{"formula": "Sr2CoIn3", "sg": "P63/mmc", "xc": "GGA-PBE", "a-axis length [Å]": 6.241, "unit-cell parameter c [Å]": 9.308}
{"formula": "BAlN2", "sg": "P-4m2", "xc": "DFT-LDA", "calculated smallest valence-to-conduction band gap at the same k-point [eV]": 2.992}
{"formula": "Ga2 In1 Sb3", "sg": "P3m1, #156", "xc": "DFT-LDA", "formation energy per atom [eV/atom]": -0.10}
{"formula": "Mn2 Mo1 O7 Si1", "sg": "Cm, #8", "xc": "MACE-MPA-0 (machine-learned potential)", "bulk modulus B_0 [GPa]": 99}
{"formula": "Fe2 Mn1 Ni3", "sg": "Pmmm, #47", "xc": "GGA-PBEsol", "magnetization M [μ_B/atom]": 1.33}
{"formula": "Ge1 N8 Si3 Sn2", "sg": "Pm, #6", "case": "(001) biaxial strain, ε = -3%", "xc": "GGA-PBEsol", "maximum distance from Ge to its first-shell neighbors [Å]": 1.843, "strain component in the direction normal to (001) [%]": 2.284}
{"formula": "FeSbAs", "sg": "Pmn21", "case": "+0.5% biaxial strain in the (001) plane", "xc": "GGA-PBE", "remark": "without LO-TO splitting", "highest phonon wavenumber at q = 0 (without LO–TO splitting) [1/cm]": 293}
{"formula": "P2 Pb1 Si1", "sg": "P3m1, #156", "case": "at 4 gigapascals", "xc": "optB88-vdW", "V/N [Å^3/atom]": 24.3}
{"formula": "NbN", "sg": "P63/mmc", "case": "on the lattice of ZrN", "xc": "MS2", "electronic density of states near the Fermi level (within about 0.2 eV) [states/eV per atom]": 0.281}
{"formula": "Al1 Ga1 Sb2", "sg": "F-43m, #216", "xc": "MACE-MPA-0 (machine-learned potential)", "formation energy per atom [eV/atom]": -0.17}
{"formula": "thallium gallium ditelluride", "sg": "P4/mmm, #123", "xc": "GGA-PBEsol", "formation energy per atom [eV/atom]": -0.01}
{"formula": "Cs1 Li1 Nb2 S6", "sg": "R32, #155", "xc": "DFT-LDA", "formation energy per atom [eV/atom]": -1.01}